Calculations on AgIrCl2F4 [C2/m, No. 12] with DFT (r2SCAN) yield an electric field gradient Vzz at F of 17.9 ×10²¹ V/m² and an EFG asymmetry parameter η at the F site of 0.31.